First-principles data

| compound | space group | theory | result |
|---|---|---|---|
| InBF4 | Pnma | r2SCAN | percent change in lattice parameter a per 1% change in volume 0.17; Δb/b (%) per 1% ΔV/V 0.34; Δc/c (%) per 1% ΔV/V 0.49 |
| LaRhIn5 | P4/mmm | r2SCAN | percent change in lattice parameter a per 1% change in volume 0.34; Δc/c (%) per 1% ΔV/V 0.33 |
| L10 NiCu | P4/mmm | r2SCAN | percent change in lattice parameter a per 1% change in volume 0.34; Δc/c (%) per 1% ΔV/V 0.32 |
| Dy3Ni13B2 | P6/mmm | r2SCAN | percent change in lattice parameter a per 1% change in volume 0.36; Δc/c (%) per 1% ΔV/V 0.28 |